crystal; symmetry; system; theory; remark; result; measured
trigonal Co9WTaTi; No. 156; [0001] axis strained by +2.4%, remaining dimensions unchanged; revTPSS; -; calculated E_gap 0.0 eV; -
tetragonal AlGaMgSe4; No. 82; under 2 GPa; PBEsol; -; static k value 9; -
cubic C; No. 206; -; SCC-DFTB (tight binding); -; hole effective mass (harmonic mean over directions) 0.616 m_e; C (diamond, Fd-3m): hole mass = 1.1 m_e (single crystal, effective mass from Hall data, natural p-type, Hall measurements)
TiO2(B); -; +3.6% uniaxial strain parallel to [010]; PBE; -; "maximum first-shell bond length around oxygen 2.135 Å; mean transverse normal strain -1.021 %"; -
Ti2TaC2N; I4mm; -; PBE; -; electronic DOS in a window of about ±0.2 eV centered on the Fermi energy 0.342 states/eV per atom; -
tetragonal Cu2NF; No. 115; +3.6% uniaxial strain parallel to [110]; SevenNet-0 (machine-learned potential); -; "strain energy -0.151 meV/atom; uniaxial stress (+ tensile, − compressive) -0.121 GPa"; -
tetragonal Pt3FeCo4; No. 139; -; PBEsol; -; "density of states at the Fermi level 1.150 states/eV per atom; maximum local spin moment 2.888 μB"; -
Ag2Ta4O11; R-3c; -; r2SCAN; -; electron band mass 0.51 m_e; -
orthorhombic HfAg2BaTe4; No. 35; under 4 GPa; PBEsol; -; electron band mass 0.31 m_e; -
half-Heusler NiTiGe; -; -; rSCAN; -; bulk modulus B 162 GPa; -
monoclinic Zr2PbBaO6; No. 8; -; GW (G₀W₀@PBE); doubtful: the step to a band edge, which was taken from another method's bands, may not hold here; calculated direct gap Eg,dir 5.095 eV; -
tetragonal CrS2; No. 122; -; HSE06; -; calculated E_gap 0.0 eV; -
Ag2CO3; P63/mmc; on the lattice of Na2CO3; mBJ; doubtful; hole effective mass (harmonic mean over directions) 1.760 m_e; -
rhombohedral GaInNSb; No. 160; -; r2SCAN; doubtful; avg. Fermi velocity vF 4.430 10⁵ m/s; -
monoclinic PtSnS4; No. 12; -; optB88-vdW; -; average volume per atom 21 A^3/atom; -
trigonal AlGa2AsSb2; No. 156; -; r2SCAN; -; calculated direct gap Eg,dir 0.635 eV; -
Sc2Mn2N3Cl3; P-6m2; -; LDA; -; "electronic DOS in a window of about ±0.2 eV centered on the Fermi energy 0.189 states/eV per atom; spin polarisation near the Fermi level 70.72 %; maximum local spin moment 3.869 μB"; -
As2S3; C2/m; on the lattice of As2Se3; PBE+D3(BJ); -; hole effective mass (harmonic mean over directions) 0.586 m_e; -
LaAuAl3; I4mm; at 6 GPa; MACE-MPA-0 (machine-learned potential); -; average volume per atom 20 A^3/atom; -
orthorhombic HgZnMg2STe3; No. 25; (001) biaxial strain, ε = -0.5%; r2SCAN; -; "hole effective mass (harmonic mean over directions) 0.527 m_e; strain energy 0.226 meV/atom; mean in-plane stress (negative in compression) -0.242 GPa"; -
hexagonal MoHfN2; No. 187; (0001) biaxial strain, ε = +1%; PBE; -; "lattice constant a 3.035 Å; unit-cell parameter c 5.516 Å; density 11.42 g cm⁻³; mean nearest-neighbour (NN) spacing 2.211 Å; shortest Hf–neighbor distance in the first coordination shell 2.268 Å; maximum first-shell bond length around hafnium 2.268 Å"; -
AgCu3O2; R-3m; -; r²SCAN+rVV10; -; bulk modulus B 91 GPa; -
monoclinic Sn3Si2; No. 8; -; PBEsol; -; average volume per atom 28 A^3/atom; -
PdAg3Au2Sn2; Pm; -; PET-OMat-S (machine-learned potential); -; bulk modulus B 89 GPa; -